Task: estimate the HSE06 hybrid DFT result for the complex formed by the K interstitial and Mg on the Si site in alpha-quartz O₂Si (lowest-energy configuration for each charge state) (remark: the supercell may bias an open shell's anisotropy; depends on the cell's size; it may have changed its form; not checked against measurements).
Answer: Fermi level above E_V at which the stable charge state changes between 0 and -1, with +2% biaxial strain in the (001) plane 2.151 eV